{"formula": "PdBe₂O₄", "sg": "#65", "xc": "r²SCAN+D3(BJ)", "remark": "without LO-TO splitting", "top zone-centre optical mode [1/cm]": 751}
{"formula": "Te2As2Se", "sg": "R-3m", "xc": "r²SCAN+D3(BJ)", "remark": "without LO-TO splitting", "top zone-centre optical mode [1/cm]": 226}
{"formula": "Pb4SSe2Te", "sg": "Cmmm", "xc": "DFT-PBEsol", "remark": "without LO-TO splitting", "top zone-centre optical mode [1/cm]": 167}
{"formula": "CuLu₂La", "sg": "#99", "xc": "BEEF-vdW", "remark": "without LO-TO splitting", "top zone-centre optical mode [1/cm]": 126}